* H-covered Si(111), reaction SiH3(g) + H* → SiH4(g) (abstraction by a radical) at a surface Si atom, 1.15 nm² cell: HSE06-D3(BJ)//r2SCAN+rVV10 (remark: not checked against measurements) E_ads before reaction (negative = bound) -0.25 eV, overall reaction energy ΔE (isolated reactants → isolated products) -0.56 eV, reaction energy ΔE from non-interacting reactants to adsorbed products, desorption not included -0.78 eV, volatile by-product desorption energy 0.23 eV
* low-cristobalite SiO₂(101) with 4.9 single silanol groups per square nanometre, reaction O-SiH(NMe2)2* + H2O → O-SiH(NMe2)(OH)* + HNMe2 (co-reactant's ligand exchange; following O-H* + SiH(NMe2)3 → O-SiH(NMe2)2* + HNMe2; the grafted Si is bonded to one O of the surface), slab model with a 1.63 nm² lateral cell: r2SCAN+rVV10 (remark: not checked against measurements) reactant adsorption energy (negative if bound) -0.80 eV, overall reaction energy at the best site found, separated reactants to separated products -0.52 eV